Simulation summary

| Compound | Symmetry | System | Functional | Remark | E − E$_{fcc}$ [meV atom⁻¹] |
|---|---|---|---|---|---|
| bcc Cu | - | - | GFN1-xTB (tight binding) | - | 24.21 |
| Pd | I4/mmm | - | MEAM (force field) | - | 77.43 |
| hexagonal close-packed Al | - | started as hcp | DFT (LDA) | doubtful: it includes the strain energy of another functional's geometry | 37.05 |
| Th | Fm-3m | started as I4/mmm | r²SCAN+rVV10 | doubtful | -13.53 |
| bcc Pt | - | - | MS2 | doubtful | 100.6 |
| Ag | Cmcm | - | PET-OMat-S (machine-learned potential) | - | 93.38 |
| Pb | Im-3m | - | PET-OMat-S (machine-learned potential) | - | 16.40 |
| hexagonal close-packed Ir | - | - | CHGNet 0.3.0 (machine-learned potential) | - | -9.90 |
| Ni | Im-3m | - | EAM (force field) | - | 67.29 |
| hcp Ca | P63/mmc | started as Cmcm | PET-OMat-S (machine-learned potential) | - | 9.20 |
| Au | I4/mmm | - | DFT (r2SCAN) | doubtful: it includes the strain energy of another functional's geometry | 12.16 |
| alpha-Ti | P6$_{3}$/mmc | - | TPSS | doubtful: it includes the strain energy of another functional's geometry | -56.27 |